crystal & space group & theory & surface energy σ [J/m2] \\
\hline
CdS$_3$Zn$_2$(33$\bar{1}$) surface & Cc & r2SCAN meta-GGA & 0.5 \\